Simulation summary

| Formula | System | Functional | Remark | Result |
|---|---|---|---|---|
| unsupported (010) nanosheet comprising 12 cationic layers of orthorhombic Pca21-HfO2 | without surface passivation, polar axis along [001] | r2SCAN+rVV10 | not checked against measurements | effective coordination number (ECN) in cation layer 1 from the surface, top and bottom averaged 5.4; effective coordination number (ECN) in cation layer 2 from the surface, top and bottom averaged 6.8; effective coordination number (ECN) in cation layer 3 from the surface, top and bottom averaged 6.9; effective coordination number (ECN) in cation layer 4 from the surface, top and bottom averaged 6.8; effective coordination number (ECN) in cation layer 5 from the surface, top and bottom averaged 6.8; effective coordination number (ECN) in cation layer 6 from the surface, top and bottom averaged 6.8 |
| a free-standing (110) film of 3 cation layers cut from tetragonal (P42/nmc) Hf0.5Zr0.5O2 | indexed on a 3.6 × 3.6 × 5.2 Å cell, Hf and Zr in alternate planes, bare | r2SCAN+rVV10 | not checked against measurements; the film left that phase as it relaxed, and what it became depends on the search | effective coordination number (ECN) in cation layer 1 from the surface, top and bottom averaged 4.7; effective coordination number (ECN) in cation layer 2 from the surface, top and bottom averaged 5.5 |
| unsupported (111) nanosheet comprising 5 cationic layers of orthorhombic Pca21-ZrO2 | bulk P along [001], 1 surface oxygen per face per 46 Å² cell replaced, each by 2 fluorine atoms | r2SCAN+rVV10 | not checked against measurements; it may have no barrier to the lower form; only metastable | cation layer 1 effective coordination number (layers numbered from the +P face) 5.8; cation layer 2 effective coordination number (layers numbered from the +P face) 6.6; cation layer 3 effective coordination number (layers numbered from the +P face) 6.4; cation layer 4 effective coordination number (layers numbered from the +P face) 6.4; cation layer 5 effective coordination number (layers numbered from the +P face) 5.5 |